First-principles data

- Pb3 S1 Se1 Te1 (P3m1), neutral Cu interstitial defect (Cu_i), 24-atom cell, from the pure elements: r²SCAN formation energy 1.34 eV
- hafnium titanate (HfTiO4) (P2_1), (100) slab, 14.8 Å film: PBE surface energy 1.23 J/m2
- In4P3Sb (P-43m), neutral In vacancy, 32-atom cell, from the pure elements: PBEsol formation energy 2.51 eV
- Ba3 N1 (P6_3/mcm), La substituting for Ba (La_Ba), 1 in 18: AM05 density of states within about 0.4 eV of the Fermi level 0.929 states/eV per atom
- Bi2 Sb2 Se1 Te5 (Pm): PET-OMat-S+D3(BJ) (machine-learned potential) formation energy -0.20 eV/atom
- L11 NiCu (R-3m), (11-20) surface, 3.8 Å film: PBE mean distance to the nearest neighbour 2.408 Å, distance between the film's outermost nuclei 2.474 Å, shortest distance between two atoms 2.287 Å
- L10 TiGa: PBEsol volume 15.1 Å³/atom
- Cl1 K2 P1 Pb1 (Cmmm): PBE (remark: without LO-TO splitting) highest zone-center phonon frequency 307 cm-1
- antimony triselenide (Sb2Se3), I substituting for Se (I_Se) (site 1 of 3) in a sheet, 16.7% I: HSE06 (remark: doubtful) ionization energy 4.61 eV
- titania (TiO2) (Pnma), (001) slab, 18.1 Å film: Buckingham (force field) surface energy 0.74 J/m2; vs observed: TiO2 (rutile, P42/mnm): mean surface energy = 2.2 J/m² (anhydrous surface)
- rhombohedral potassium niobium oxide (R3m), W substituting for Nb (W_Nb), 1 in 7: PET-MAD-S 1.6 (machine-learned potential) substitution energy 2.20 eV
- S2 Se2 Sn1 Ti1 (Pm), 2D sheet, 1 layer: optB88-vdW (remark: doubtful) work function 6.11 eV
- C2 Pt1 Rb2 (P-3m1), B substituting for C (B_C), 1 in 12: PBE lattice constant a 5.495 Å, lattice constant c 5.267 Å, mean distance from the doped site to its nearest neighbour 1.412 Å, change in volume per atom 1.420 %
- Ge2 Ir1 Ni1(100) slab (Pmn2_1), 3.6 Å film: PBE density of states within about 0.2 eV of the Fermi level 0.740 states/eV per atom
- Al1 B4 Mg1 (Immm), Hg substituting for Al (Hg_Al), 1 in 4: r²SCAN (remark: doubtful) substitution energy 3.78 eV
- Pt1 S2 Se2 Sn1 (Pm): SevenNet-l3i5+D3(BJ) (machine-learned potential) lowest optical phonon at the zone centre (negative if imaginary) 71.29 cm⁻¹
- Ag3 Ir3 Mo2 W4 (Pm), neutral Mo monovacancy (V_Mo) (next to 4 Ag, 4 Ir, 1 Mo and 3 W), 24-atom cell: r²SCAN density of states within about 0.4 eV of the Fermi level 0.635 states/eV per atom
- germanium(II) oxide (GeO) (P4/nmm): HSE06@PBE computed smallest direct gap 2.708 eV
- MnNiZn2Te4 (Pmm2), under +2% of biaxial strain in the (001) plane ({001} on the underlying tetragonal axes): PBE (remark: doubtful: the moment doesn't fit the electron count, so bands are partly filled on this k-mesh) largest spin moment on one atom 4.047 μB
- Cd1 Se1 Te3 Zn3 (R3m): GLLB-SC computed band gap 1.53 eV
- TiNiSi4 (P4/mmm), Co substituting for Ni, 1 in 4: r²SCAN substitution energy 0.00 eV
- Ga1 Pb1 Y1(10-10) slab (P-62m), 19.9 Å film: PBEsol computed band gap 0.00 eV
- Au1 In1 O2 (R-3m), N substituting for O (N_O), 7.14% N: r²SCAN density of states within about 0.4 eV of the Fermi level 0.258 states/eV per atom
- B2 Co1 Mn1(100) slab (Pmn2_1), 4.5 Å film: PBEsol density of states within about 0.2 eV of the Fermi level 0.545 states/eV per atom, spin polarisation near the Fermi level -43.30 %, largest spin moment on one atom 2.413 μB
- In3 Pd2 (P-3m1): PBE volume 20.8 Å³/atom
- Al1 Ga3 N4(11-20) slab (P3m1), 4.7 Å film: rev-vdW-DF2 ionization energy 5.74 eV
- Ga1 In1 Se2 (Pm), 2D sheet, 2 layers: LDA (remark: doubtful) electron affinity 4.84 eV
- Hf1 S1 Se1 (C2/m): PBE+D3(BJ) volume 23.0 Å³/atom
- perovskite magnesium metagermanate: MACE-MPA-0 (machine-learned potential) formation energy -2.18 eV/atom; vs observed: MgGeO3 (phase not stated): formation enthalpy = -1208.3 kJ/mol (298 K)
- La1 Se4 Y3 (Pm-3m), Lu substituting for La (Lu_La), 1 in 4: r²SCAN lattice constant a 5.825 Å, mean distance from the doped site to its 6 nearest neighbours 2.796 Å, change in volume per atom -1.669 %
- Ag1 Ir1 Ru2 (Pmmm), Pd substituting for Ru (Pd_Ru), 12.5% Pd: PBE lattice constant a 2.734 Å, lattice constant b 3.881 Å, lattice constant c 5.654 Å, mean distance from the doped site to its 12 nearest neighbours 2.795 Å, change in volume per atom 0.445 %
- Al1 Si3 W2 (P4mm), Sn substituting for Si (Sn_Si) (next to 4 Al, 1 Si and 5 W), 1 in 12: PBEsol density of states within about 0.4 eV of the Fermi level 0.344 states/eV per atom